Calculated properties

Cu2 O5 Pd3 [Cccm], temperature: 300
functional: r2SCAN+U
remark: without scattering by spins
maximum directional κL at room temperature from the r2SCAN+U phonon Boltzmann transport equation: 59.01 W/m-K
average lattice thermal conductivity of the isotopically pure crystal at room temperature (BTE, r2SCAN+U): 55.40 W/m-K
κph,a (300 K, r2SCAN+U BTE): 59.01 W/m-K
b-axis κL at room temperature from the phonon BTE with r2SCAN+U: 41.34 W/m-K
c-axis lattice thermal conductivity at room temperature from the Boltzmann transport equation with r2SCAN+U: 55.74 W/m-K

Cu3 Ga1 S4 [Pmn21]
functional: DFT (r2SCAN)
compression modulus: 87 GPa

TiW3C3 [Pm-3m]
functional: DFT (r2SCAN)
shear modulus: 228 GPa
elastic modulus: 559 GPa

Ca1 O3 Rb4 [Cc]
functional: DFT (r2SCAN)
average volume per atom: 22.4 Å³/atom